{"formula": "Nb3VC2N2", "sg": "Cm, monoclinic", "case": "+1% uniaxial strain along [001]", "xc": "PET-OMat-S (machine-learned potential)", "atomic volume [Å³/atom]": 10.9}
{"formula": "ordered GeS0.5Se0.5", "sg": "P21/m, monoclinic", "case": "-2.4% uniaxial strain along [100], other dimensions held", "xc": "PW91", "hole eff. mass (directional harmonic avg.) [m_e]": 0.507}
{"formula": "ordered Si0.5Ge0.3Sn0.2", "sg": "R3m, rhombohedral", "case": "at 1 GPa", "xc": "PET-OMAD-S (machine-learned potential)", "atomic volume [Å³/atom]": 22.9}
{"formula": "Ag3Cu3Sn2", "sg": "Pmm2, orthorhombic", "xc": "PET-MAD-S 1.6 (machine-learned potential)", "incompressibility [GPa]": 96}
{"formula": "Cd3HgS4", "sg": "P3m1", "xc": "Stillinger-Weber (force field)", "lowest zone-center optical phonon frequency (negative if imaginary) [1/cm]": 51.30}
{"formula": "CaAgAs", "sg": "P-62m, hexagonal", "case": "+1.6% biaxial strain in the (0001) plane, other dimensions held", "xc": "PBE+D3(BJ)", "strain-induced change in total energy [meV/atom]": 5.161, "mean in-plane stress σ_∥ (positive = tensile) [GPa]": 2.381}
{"formula": "Ta3WC4", "sg": "C2/c, monoclinic", "case": "-0.8% uniaxial strain along [100]", "xc": "LDA", "density of states N(E) averaged over approximately E_F ± 0.4 eV [states/eV per atom]": 0.319, "strain-induced change in total energy [meV/atom]": 1.119, "stress along the uniaxial loading direction (positive for tension) [GPa]": -4.259}
{"formula": "Sc2PbSnO6", "sg": "Pmn21, orthorhombic", "xc": "MACE-MPA-0 (machine-learned potential)", "incompressibility [GPa]": 140}